monoclinic GdKS4Si (space group P2_1)
functional: r2SCAN+rVV10
nearest neighbours (Si–S): 2.09 Å
nearest neighbours (Gd–S): 2.79 Å
nearest neighbours (K–S): 3.18 Å

tetragonal Mg4Rh5Zr (space group P4/mmm)
functional: DFT (r2SCAN)
nearest neighbours (Mg–Rh): 2.66 Å
nearest neighbours (Zr–Rh): 2.74 Å